Calculated properties

## CH3C(CH3)O adsorbate on Mo(110)
detailed balance with unit sticking on rev-vdW-DF2 results
remark: this method missed its lab check on binding energies
log10 of the desorption rate constant in s⁻¹ (200 °C): -1.8
log10 of the desorption rate constant in s⁻¹ (300 °C): 1.7
log10 of the desorption rate constant in s⁻¹ (400 °C): 4.1

## reaction MoF* + H* → Mo* + HF* on Mo/N-terminated β-Mo2N(001)
rev-vdW-DF2 results
remark: this method puts whole depositions too far uphill
reaction energy (each species adsorbed separately): 2.15 eV